* 3C-SiC in F-43m, Ag on Si's site, 3C polytype, charge +1, spin 1, about C3v symmetry, nucleus: C with 3 Si at 1.85 to 1.88 Å and 1 Ag at 2.13 Å, with the most spin, mean of 3 alike: HSE06 smallest-magnitude principal value of the ¹³C hyperfine tensor -0.35 MHz, ¹³C hyperfine tensor eigenvalue with the second-largest absolute value 2.21 MHz, largest-magnitude principal value of the ¹³C hyperfine tensor 58.0 MHz, core contribution to A<sub>iso</sub>(¹³C) -23.4 MHz